compound & space group & functional & result \\
\hline
orthorhombic Ir$_3$HfSc$_2$ & Cmmm & DFT (r2SCAN) & mean atoms-in-molecules (AIM) basin volume for Sc 9.5 Å^3; mean atoms-in-molecules (AIM) basin volume for Hf 12.1 Å^3; mean atoms-in-molecules (AIM) basin volume for Ir 23.4 Å^3 \\
monoclinic InCe$_2$Na$_3$S$_6$ & C2/m & DFT (r2SCAN) & mean atoms-in-molecules (AIM) basin volume for Na 9.6 Å^3; mean atoms-in-molecules (AIM) basin volume for Ce 20.2 Å^3; mean atoms-in-molecules (AIM) basin volume for In 15.8 Å^3; mean atoms-in-molecules (AIM) basin volume for S 33.2 Å^3 \\
monoclinic CaLi$_2$At$_4$ & C2/m & r2SCAN+rVV10 & mean atoms-in-molecules (AIM) basin volume for Li 4.4 Å^3; mean atoms-in-molecules (AIM) basin volume for Ca 15.0 Å^3; mean atoms-in-molecules (AIM) basin volume for At 56.4 Å^3 \\
monoclinic Ti$_{16}$C$_5$N$_3$ & Cm & DFT (r2SCAN) & mean atoms-in-molecules (AIM) basin volume for Ti 12.7 Å^3; mean atoms-in-molecules (AIM) basin volume for C 14.2 Å^3; mean atoms-in-molecules (AIM) basin volume for N 11.7 Å^3 \\